DFT results

## extra Sr atom in organosilicate glass (SiCOH) whose bridges are one-quarter CH2, charge state 0, ground-state site in each structural model, averaged over models
DD-PBE0 on r2SCAN geometries results
remark: not checked against measurements; the glass is a bond-switching model
E_sol vs. isolated Sr atom: -1.27 eV